Within r2SCAN+rVV10//rev-vdW-DF2, the reaction Al(dmap)I* → AlI* + dmap* on Al-terminated Ni2Al3(10-11) (dmap: 1-dimethylamino-2-propoxide) (remark: the same calculation in rev-vdW-DF2 missed its lab check; DFT didn't follow the whole path) is found to have a forward barrier Ea,fwd, referenced to the adsorbed reactant of 0.99 eV. the reaction NH3* → NH2* + H* on Ru(0001) precovered with 1.3 hfac per nm² (1.59 nm² cell, hfac: hexafluoroacetylacetonate) was studied in RPBE//rev-vdW-DF2, where its forward barrier Ea,fwd, referenced to the adsorbed reactant equals 1.58 eV and its activation barrier for the back reaction starting from separately adsorbed products equals 1.24 eV. Within RPBE//rev-vdW-DF2, the reaction Al(N(CH3)2)3* → Al(N(CH3)2)2* + N(CH3)2* on Al/Ni-terminated NiAl(110) precovered with 1.2 iPr-amd per nm² (1.64 nm² cell, iPr-amd: N,N'-diisopropylacetamidinate) (remark: the reactant is unbound in this method, so this means little) is found to have a forward barrier Ea,fwd, referenced to the adsorbed reactant of 0.80 eV. SiH3CH3* → CH3* + SiH3* on Si-terminated CoSi2(111) with 1.8 PF3 nm⁻² preadsorbed (1.12 nm² cell) was studied in optB88-vdW//rev-vdW-DF2 (remark: the same calculation in rev-vdW-DF2 missed its lab check on clean surfaces' barriers), where its forward barrier Ea,fwd, referenced to the adsorbed reactant equals 1.74 eV, its activation barrier for the back reaction starting from separately adsorbed products equals 2.21 eV, its energy of the activated complex relative to the reactant in the gas phase equals 1.31 eV and its transition-state energy relative to that on the clean surface, both referenced to the gas phase equals -0.14 eV. N2H4* → 2 NH2* on CO-precovered Rh(111) (9.9 CO/nm²) (1.01 nm² cell) was studied in r2SCAN+rVV10//rev-vdW-DF2 (remark: the same calculation in rev-vdW-DF2 missed its lab check on clean surfaces' barriers; the slab's lower magnetic state isn't used), where its forward barrier Ea,fwd, referenced to the adsorbed reactant equals 1.40 eV, its activation barrier for the back reaction starting from separately adsorbed products equals 1.65 eV and its transition-state energy relative to that on the clean surface, both referenced to the gas phase equals 0.27 eV. Within RPBE//rev-vdW-DF2, the reaction Ir(EtCp)(cod)* → Ir(cyclo[CCH2CH2CHCHCH2CH2CH])(EtCp)* + H* on Ir(211) precovered with 5.5 H per nm² (1.82 nm² cell, cod: 1,5-cyclooctadiene) (remark: an adsorbate's ring lies on the surface, and has nearly left its metal; the barrier may be far too high, as the path may not begin at the reactant's lowest pose; the reactant is unbound in this method, so this means little) is found to have a forward barrier Ea,fwd, referenced to the adsorbed reactant of 0.69 eV. the H-transfer step SiH3N(C(CH3)(NCH(CH3)2))(CH(CH3)2)* → SiH2N(C(CH3)(NCH(CH3)2))(CH(CH3)2)* + H* on the Ni/Si-terminated NiSi(010) surface (axes b < a < c) was studied in rev-vdW-DF2 (remark: this method missed its lab check; a lower, chelated state may have been missed), where its forward barrier Ea,fwd, referenced to the adsorbed reactant equals 0.03 eV. Within RPBE//rev-vdW-DF2, N2H4* → 2 NH2* on (CH3)3CN-precovered Mo(321) (3.0 (CH3)3CN/nm²) (1.67 nm² cell) (remark: the layer has a lower arrangement that the search missed; the layer rearranges into a higher form than its reference, and a lower one may exist; the search may have missed a lower arrangement of the layer) is found to have a forward barrier Ea,fwd, referenced to the adsorbed reactant of 0.40 eV and an activation barrier for the back reaction starting from separately adsorbed products of 3.78 eV. the reaction (Cp)* → CHCHCHCHCH* on Al/Ru-terminated RuAl(110) was studied in rev-vdW-DF2 (remark: this method missed its lab check), where its forward barrier Ea,fwd, referenced to the adsorbed reactant equals 0.91 eV. Within RPBE//rev-vdW-DF2, SiHCl3* → SiHCl2* + Cl* on the Si-terminated tetragonal MoSi2(112) surface with 8.1 CO/nm² preadsorbed (1.24 nm² cell) (remark: the surface itself rearranges; the layer rearranges into a lower form than its reference; an adsorbed state may be short-lived; the layer has a lower arrangement that the search missed; the barrier may be too high, as the path starts above the reactants' lowest state; counts from the reactant's rearranged layer; the top may be too high, as its layer is in a higher form than the reactant's; may include a further rebuilding of the surface; a lower path, on which other bonds change too, may exist; the reactant is unbound in this method, so this means little) is found to have a forward barrier Ea,fwd, referenced to the adsorbed reactant of 1.28 eV. Within RPBE//rev-vdW-DF2, the reaction SiICH3* → SiCH3* + I* on Si-terminated HfSi(210) (axes b < c < a) is found to have a forward barrier Ea,fwd, referenced to the adsorbed reactant of 0.20 eV. Within RPBE//rev-vdW-DF2, the reaction Ti(CH3)Cl3* → Ti(CH2)Cl3* + H* on Si-terminated C54-TiSi2(111) precovered with 3.7 N(CH3)2 per nm² (1.36 nm² cell) (remark: the barrier may be far too high, as the path may not begin at the reactant's lowest pose) is found to have a forward barrier Ea,fwd, referenced to the adsorbed reactant of 2.74 eV and an energy of the activated complex relative to the reactant in the gas phase of 2.80 eV.